r2SCAN gives orthorhombic BiInO3 (Pna2_1, orthorhombic) (-1.6% uniaxial strain along [010]) a calculated smallest direct gap of 3.559 eV. HSE06 predicts that cubic AgBC4N4 (P-43m, cubic) (-1.6% biaxial strain in the (001) plane) has a calculated smallest direct gap of 6.123 eV, a median energy of the optical transitions of 10.42 eV, an energy relative to the unstrained cell of 0.476 meV/atom and a mean in-plane stress, positive in tension of -0.188 GPa. PBE0 gives tetragonal Pb2SnHf3O9 (P4/mmm, tetragonal) a calculated smallest direct gap of 3.848 eV. rMGGAC gives monoclinic Hf3Se4Te2 (C2/m, monoclinic) (at 2 GPa) a calculated smallest direct gap of 0.644 eV. HSE12s predicts that monoclinic Sr2Ca4SeTe5 (C2/m, monoclinic) has a calculated smallest direct gap of 2.998 eV. WC predicts that triclinic Pd2Si5GeP4 (P1, triclinic) (-3% uniaxial strain along [010]) (remark: doubtful: the gap is so narrow that the bands may be crossed or inverted) has a calculated smallest direct gap of 0.870 eV. evGW0@r2SCAN gives rhombohedral Ba3La4O9 (R3, rhombohedral) a calculated smallest direct gap of 4.501 eV. LAK gives rhombohedral C6H18B3Cl6N3Ge3 (R3c, rhombohedral) (on the lattice of C6H18B3Cl6N3Si3) a calculated smallest direct gap of 5.335 eV. PBEsol0 predicts that tetragonal Ca2TiO3F2 (P4/nmm, tetragonal) has a calculated smallest direct gap of 5.507 eV. PBEsol+D3(BJ) predicts that cubic LiBa2O6Br (Fm-3m, cubic) has a calculated smallest direct gap of 0.484 eV. evGW0@r2SCAN predicts that tetragonal CH4N2Se (P4/nmm, tetragonal) (at 1 GPa) has a calculated smallest direct gap of 6.736 eV. HSE06 predicts that tetragonal Ge9C (I-4, tetragonal) has a calculated smallest direct gap of 1.175 eV.